At the r²SCAN+rVV10//rev-vdW-DF2 level, an adlayer of atomic Cl on Ni-terminated δ-Ni2Si(100) (axes b < a < c) (1.05 nm² cell) (remark: not checked against measurements; the surface itself rearranges; a forced packing, past saturation) shows an E_f per adsorbate at 13.4 nm⁻² (average, referenced to Cl₂(g)) of -1.12 eV.
According to optB88-vdW//rev-vdW-DF2, an adlayer of Cp on Si-terminated MnP-type RhSi(011) (axes b < a < c) (1.58 nm² cell) (remark: not checked against measurements; a forced packing, past saturation) has an average formation energy per adsorbate at a coverage of 5.7 nm⁻², relative to gas-phase CH₄ and H₂ of 5.88 eV.